Calculated properties

Task: estimate the r2SCAN result for S2 Se1 Ta2 in P2_1/m.
Answer: density 8.86 g/cm³, energy above competing phases 28 meV/atom, cohesive energy 5.94 eV/atom and states at Fermi level 0.41 per eV per atom

Task: estimate the r2SCAN+rVV10 result for Hg1 In1 P1 Te1 in R3m.
Answer: density 6.65 g/cm³, energy above competing phases 51 meV/atom and cohesive energy 2.57 eV/atom

Task: estimate the r2SCAN+rVV10 result for Au8 Br8 Cs8 I15 Ni1 in P1.
Answer: density 5.70 g/cm³, energy above competing phases 61 meV/atom, cohesive energy 2.74 eV/atom and states at Fermi level 0.18 per eV per atom

Task: estimate the r2SCAN result for F1 Hf1 N1 in P2_1/c.
Answer: density 9.49 g/cm³, energy above competing phases -56 meV/atom and cohesive energy 6.89 eV/atom

Measurements on Ca1 Mg2 Sb2 (P-3m1) find a density of 3.95 g/cm³ (Al2CaSi2 type, direct density measurement).
Task: estimate the r2SCAN result for Ca1 Mg2 Sb2 in P-3m1.
Answer: density 3.88 g/cm³, energy above competing phases -98 meV/atom and cohesive energy 3.01 eV/atom

Task: estimate the r2SCAN+D4 result for AgC6O2N2H5S in P21/c.
Answer: density 2.62 g/cm³ and energy above competing phases 278 meV/atom

Q: What does PBEsol give for Ca32Ti7MoN32 in P1?
A: The density is 3.23 g/cm³, the energy above competing phases is 7 meV/atom and the states at Fermi level is 0.12 per eV per atom.

Measurements on ZrN (Fm-3m) find a density of 7.3 g/cm³ (rocksalt, X-ray density) and a cohesive energy of 335 kcal/mol, or 7.26 eV per atom.
Q: What does r2SCAN give for rock-salt ZrN in Fm-3m?
A: The density is 7.25 g/cm³, the energy above competing phases is 16 meV/atom, the cohesive energy is 7.18 eV/atom and the states at Fermi level is 0.32 per eV per atom.

Q: What does r2SCAN give for Fe2 Zn3 in I4/mmm?
A: The density is 7.96 g/cm³, the energy above competing phases is 16 meV/atom, the cohesive energy is 2.76 eV/atom and the states at Fermi level is 0.39 per eV per atom.

Q: What does r2SCAN give for ordered W0.5Mo0.5 in Cmmm?
A: The density is 14.73 g/cm³, the energy above competing phases is 6 meV/atom, the cohesive energy is 6.80 eV/atom and the states at Fermi level is 0.46 per eV per atom.

Q: What does r2SCANh give for C27 Pd1 Si26 in F-43m?
A: The density is 3.44 g/cm³ and the energy above competing phases is 109 meV/atom.

Task: estimate the r2SCANh result for Ca7 O48 Pd8 Sn1 Te8 in P-3.
Answer: density 5.45 g/cm³ and energy above competing phases 36 meV/atom

Q: What does r2SCAN+rVV10 give for Al2 Ge2 Sr1 in P-3m1?
A: The density is 4.16 g/cm³, the energy above competing phases is -120 meV/atom, the cohesive energy is 4.01 eV/atom and the states at Fermi level is 0.06 per eV per atom.

Q: What does r2SCAN give for In3 La5 Mg1 in P6_3/mcm?
A: The density is 6.10 g/cm³, the energy above competing phases is 40 meV/atom, the cohesive energy is 3.65 eV/atom and the states at Fermi level is 0.68 per eV per atom.

Task: estimate the r2SCAN+rVV10 result for Cu1 Ga1 Mn1 S3 in Cm.
Answer: density 4.08 g/cm³, energy above competing phases 23 meV/atom and cohesive energy 4.12 eV/atom

Task: estimate the r2SCAN result for Cr6Ni16Si7 in Fm-3m.
Answer: density 7.16 g/cm³, energy above competing phases -31 meV/atom, cohesive energy 4.84 eV/atom and states at Fermi level 0.57 per eV per atom